DFT results

* intermetallic MgZrNi4 in No. 216: PBEsol+DMFT calculated band gap 0.0 eV
* AgAuCu2Co2Sn2 in No. 47, 2:2 superlattice: HSE (remark: doubtful: the cell isn't fully relaxed) volume 16 Å³ per atom
* barium molybdenum tungsten oxide (Ba2MoWO8) in No. 13, 2:2 superlattice: TASK (remark: doubtful) hole mass (harmonic mean over directions) 3.481 m_e
* intermetallic FeAuGa2 in No. 51: PET-OMat-S (machine-learned potential) formation energy -0.1 eV per atom